PBEsol on HSE06 geometries run on monoclinic HfO2 [P21/c], W on Hf's site next to interstitial H, charge -1, spin 1, about C1 symmetry, nucleus: Hf with 7 O at 2.03 to 2.27 Å, 3.3 Å from the atom with the most spin (remark: hardly checked against measurements for such a metal; the isotropic part lacks core polarization) finished: isotropic ¹⁷⁷Hf hyperfine coupling a = 13.5 MHz, axial ¹⁷⁷Hf hyperfine coupling b (A∥ = a + 2b) = 0.39 MHz